DFT results

| crystal | symmetry | functional | longitudinal piezoelectric e constant maximised over direction [C/m2] | maximum longitudinal piezoelectric coefficient d_33* [pC/N] | largest shear component of the piezoelectric strain tensor [pC/N] | absolute value of the hydrostatic piezoelectric charge coefficient [pC/N] | maximum g_33 over all directions [mV m/N] | maximum thickness-mode electromechanical coupling coefficient k_t² [%] |
|---|---|---|---|---|---|---|---|---|
| tetragonal Mg₂Cd₃TeS₄ | No. 119 | r²SCAN+rVV10 and r²SCAN | 0.29 | 6.2 | 13.3 | 0.0 | 81.8 | 1.3 |
| stannite-type Cu₂FeGeS₄ | - | r²SCAN and PBEsol+U | 0.01 | 0.1 | 1.3 | 0.0 | 1.2 | 0.0 |
| Ca4Mn3O3(BO3)3(CO3) | P63 | r²SCAN+U and HSE06 | 0.32 | 1.2 | 1.0 | 2.4 | 12.3 | 0.5 |
| tetragonal ordered BeTe₀.₅S₀.₅ | No. 122 | r2SCAN | 0.31 | 2.3 | 4.0 | 0.0 | 31.8 | 0.8 |
| hexagonal Mn₃SnO₈ | No. 186 | r²SCAN+U and HSE06 | 0.26 | 2.1 | 3.6 | 0.5 | 27.2 | 0.2 |
| rhombohedral ZnGe(SO₄)₃ | No. 161 | r2SCAN | 0.19 | 3.3 | 6.3 | 0.0 | 53.8 | 0.6 |
| tetragonal CuAlCl₄ (cuprous aluminum tetrachloride) | No. 112 | r2SCAN | 0.10 | 5.2 | 14.0 | 0.0 | 129 | 0.8 |
| tetragonal SrGe₂P₂ | No. 105 | r2SCAN | 0.11 | 2.1 | 5.3 | 0.0 | 11.9 | 0.1 |
| orthorhombic Na₃Y(CO₃)₃ | No. 40 | r2SCAN | 0.30 | 3.6 | 8.1 | 0.8 | 64.4 | 1.3 |
| Ca3ZnGe5O14 | P321 | r2SCAN | 0.11 | 2.4 | 5.6 | 0.0 | 13.3 | 0.0 |
| orthorhombic La₂O₂(O₂) | No. 38 | r2SCAN | 0.87 | 8.0 | 17.8 | 5.8 | 51.5 | 3.4 |
| rhombohedral CeSc₃(BO₃)₄ (cerium scandium borate) | No. 155 | r²SCAN+U and HSE06 | 0.87 | 11.9 | 30.4 | 0.0 | 80.6 | 2.1 |
| tetragonal ordered Cd₀.₂Zn₀.₈O | No. 119 | r2SCAN | 1.10 | 11.3 | 22.5 | 0.0 | 103 | 6.0 |
| Gd(NO3)(OH)2 | P21 | r²SCAN+rVV10 and HSE06 | 0.35 | 3.7 | 6.2 | 3.3 | 54.5 | 1.6 |
| orthorhombic Ca₂MgSb₂ | No. 36 | r²SCAN+rVV10 and r²SCAN | 0.93 | 48.0 | 54.6 | 22.4 | 215 | 13.7 |
| Mn(IO3)2 | P21 | r²SCAN and HSE06 | 1.17 | 47.7 | 38.8 | 39.7 | 525 | 40.3 |
| VIrGe | F-43m | r2SCAN | 0.96 | 5.2 | 9.1 | 0.0 | 14.9 | 0.8 |
| Li2VO2(PO4) | Pna21 | r2SCAN | 0.51 | 4.8 | 10.6 | 2.7 | 61.4 | 2.4 |
| LaYV2O8 | I-4m2 | r2SCAN | 0.02 | 0.5 | 1.7 | 0.0 | 4.4 | 0.0 |
| orthorhombic Cd₄OS₃ | No. 31 | r2SCAN | 0.65 | 14.1 | 20.6 | 0.0 | 135 | 4.4 |
| cubic BaSrMgTeO₆ | No. 216 | r2SCAN | 0.35 | 1.7 | 3.0 | 0.0 | 11.3 | 0.3 |
| Li2In2SiS6 | Cc | r2SCAN | 0.24 | 6.0 | 11.3 | 1.0 | 75.7 | 1.1 |
| zinc-blende InP | F-43m | r²SCAN+rVV10 and r²SCAN | 0.04 | 0.5 | 0.8 | 0.0 | 4.3 | 0.0 |
| Na4FeO3 | Cc | r²SCAN+U and HSE06 | 0.60 | 9.7 | 13.1 | 4.8 | 113 | 5.0 |